Task: estimate the RPBE result for one adsorbed Si atom on an Ru(0001) substrate (remark: the same calculation in r2SCAN+rVV10 missed its lab check on barriers).
Answer: lowest hopping diffusion barrier 0.327 eV

Task: estimate the RPBE result for one Mo adatom on surface-alloyed Ta(110) (top-layer atomic ratio Mo:Ta = 1:3) (remark: not checked against measurements; the added element's arrangement is assumed).
Answer: lowest hopping diffusion barrier 1.070 eV

Q: What does DFT-PBEsol give for a single Co adatom on one layer of pseudomorphic Pd on Mo(110) (remark: not checked against measurements; the added element's arrangement is assumed)?
A: The lowest hopping diffusion barrier is 0.484 eV.

Q: What does DFT-PBEsol give for one adsorbed Cl atom on an Ir(111) substrate (remark: the same calculation in r2SCAN+rVV10 missed its lab check on barriers)?
A: The lowest hopping diffusion barrier is 0.157 eV.

Q: What does DFT-PBEsol give for one adsorbed Re atom on an W(211) substrate (remark: the same calculation in r2SCAN+rVV10 missed its lab check on barriers)?
A: The lowest hopping diffusion barrier is 0.917 eV.

Q: What does r2SCAN+rVV10 give for a single Mo adatom on the Cu_0.75Zn_0.25 top layer of Cu(100) (remark: not checked against measurements; the added element's arrangement is assumed)?
A: The lowest hopping diffusion barrier is 0.476 eV and the E$_{exch}$, barrier for swapping with a top-layer atom is 0.742 eV.

Task: estimate the r2SCAN+rVV10 result for Ru_1 on clean GaN(10$\bar{1}$0) (remark: this method missed its lab check on barriers).
Answer: lowest hopping diffusion barrier 0.178 eV and surface migration energy by the hopping mechanism, second easiest direction 1.035 eV

Q: What does RPBE give for one adsorbed Cl atom on an Al(111) substrate (remark: the same calculation in r2SCAN+rVV10 missed its lab check on barriers)?
A: The lowest hopping diffusion barrier is 0.212 eV.